First-principles data

Compound  Space group  Functional  Atomic volume [Å³/atom]
Co1 Fe1 O6 Sr2  I4/mmm  r2SCAN+U  11